Computed values

Crystal  Symmetry  System  Theory  Result
TaMo3S8  P-6m2  -  PBE+D3(BJ)  electronic DOS in a window of about ±0.4 eV centered on the Fermi energy 0.175 states/eV per atom
Pt8GeSi3  P2/m  (001)-plane biaxial strain: +1%  PBE  electronic DOS in a window of about ±0.4 eV centered on the Fermi energy 0.289 states/eV per atom; energy difference ΔE with respect to the unstrained lattice 3.070 meV per atom; mean in-plane stress σ∥ (positive = tensile) 2.952 GPa